| compound | space group | system | theory | remark | result | observed |
|---|---|---|---|---|---|---|
| monoclinic FeTh2S5 | C2/c, no. 15 | in the ferromagnetic phase | PBEsol | - | volume 20.3 Å³ per atom | - |
| rhombohedral Sc2InYO6 | R32, no. 155 | P = 8 GPa | PBEsol | - | volume 11.7 Å³ per atom | - |
| tetragonal ordered Hf0.5Zr0.5O2 | P-4m2, no. 115 | uniaxial strain ∥ [001]: +3% | WC | - | theoretical band gap 4.29 eV | - |
| tetragonal CuSi2 | I4/mcm, no. 140 | - | PET-OMat-S (machine-learned potential) | - | bulk modulus 105 GPa | - |
| WS2 | - | sheet | PBEsol | - | ionization potential 5.73 eV | - |
| cubic sodium tetrathiophosphate | - | uniaxial strain ∥ [111]: +3% | PBEsol | - | energy relative to the unstrained cell 0.258 meV/atom; uniaxial stress, positive in tension 0.241 GPa | - |
| rhombohedral Re3WS4Te4 | R3m, no. 160 | - | PET-MAD-S 1.6 (machine-learned potential) | - | shear modulus (Hill average) 35.18 GPa; Young's modulus (Hill average) 91.09 GPa; elastic constant C11 130.3 GPa; elastic constant C12 53.95 GPa; elastic constant C13 43.75 GPa; elastic constant C33 122.6 GPa | - |
| cubic ordered Na0.5Rb0.5Au | Fm-3m, no. 225 | - | PBEsol | - | bulk modulus 34 GPa | - |
| BP | P-6m2 | - | WC | - | density of states within about 0.2 eV of the Fermi level 0.303 states/eV per atom; mean Fermi velocity 14.93 10⁵ m/s; energy relative to the wurtzite structure 1243 meV/atom | - |
| cubic SnTiBa2O6 | Fm-3m, no. 225 | - | WC | doubtful | hole mass (harmonic mean over directions) 1.105 m_e | - |
| tetragonal SnZrBa2O6 | P4/mmm, no. 123 | - | vdW-DF-cx | doubtful: it includes the strain energy of another functional's geometry | formation energy -3.02 eV per atom | - |
| orthorhombic Sc2TiLa3O9 | Cmmm, no. 65 | cell parameters taken from La3TiAl2O9 | r²SCAN | - | mean distance to the nearest neighbour 2.059 Å; mean distance from the Sc site to its 6 nearest neighbours 1.939 Å | - |
| Ba2NbTiO6 | P4/mmm | - | LDA | - | theoretical band gap 0.00 eV | - |
| orthorhombic ordered AlP0.25As0.5Sb0.25 | Pmm2, no. 25 | uniaxial strain ∥ [001]: +0.5% | PW91 | - | theoretical band gap 0.95 eV | - |
| rhombohedral barium titanium oxide | R3m, no. 160 | ε_biax = -1.5% in the (0001) plane | GW (G0W0@PBE) | - | theoretical smallest direct gap 4.520 eV | unstrained BaTiO3 (tetragonal, P4mm): smallest direct gap = 3.05 eV (single crystal, 298 K, from k^2 extrapolation, optical absorption edge) |
| orthorhombic NbZrSi2 | Pmmm, no. 47 | - | MACE-MPA-0 (machine-learned potential) | - | formation energy -0.42 eV per atom | - |